Crystal; System; Theory; Magnetic moment within the Si's atomic spheres (at 39.12 fs) [μB]; Magnetic moment within the Si's atomic spheres (at 49.34 fs) [μB]; Magnetic moment within the Si's atomic spheres (at 59.2 fs) [μB]; Magnetic moment within the Si's atomic spheres (at 74.84 fs) [μB]; Magnetic moment within the Si's atomic spheres (at 89.36 fs) [μB]; Magnetic moment within the Si's atomic spheres (at 107.17 fs) [μB]
oxygen-modified β-Si3N4(10-10) (formerly bare, 2 N substituted by 3 O, 0.8 per nm²); recoil ejection of Si from the surface, kick along the outward normal to the Si atom, which has 3 Si-N and 1 Si-O bonds to the surface and lies 2.20 Å below the highest atom, 1.32 nm² cell at 0 K, one trajectory after a recoil of 22.26 eV; r2SCAN molecular dynamics; 0.21; 0.32; 0.39; 0.49; 0.51; 0.53